DFT results

## substitutional Ge at the Mo site 1.7 Å below the Si-terminated (10-11) surface of hexagonal MoSi2, germanium relaxes away from the ideal site
rev-vdW-DF2 results
height of Ge above the clean surface's top atoms: 0.19 Å
displacement of Ge from the lattice site: 2.08 Å
distance from Ge to the nearest Si: 2.48 Å
distance from Ge to the nearest Mo: 2.72 Å
Bader charge of Ge: 0.08 e
largest displacement of a host atom: 0.30 Å

## single germanium atom substituted into the ruthenium lattice 0.3 Å beneath the (10-11) face
rev-vdW-DF2 results
height of Ge above the clean surface's top atoms: -0.08 Å
displacement of Ge from the lattice site: 0.22 Å
distance from Ge to the nearest Ru: 2.63 Å
Bader charge of Ge: 0.12 e
largest displacement of a host atom: 0.07 Å

## Ge in place of one Ti atom 4.7 Å below the Si-terminated C54-TiSi2(111) surface, axes a < b < c
rev-vdW-DF2 results
remark: the clean surface is partly reconstructed
height of Ge above the clean surface's top atoms: -4.91 Å
displacement of Ge from the lattice site: 0.25 Å
distance from Ge to the nearest Si: 2.47 Å
distance from Ge to the nearest Ti: 2.98 Å
Bader charge of Ge: -0.14 e
largest displacement of a host atom: 0.24 Å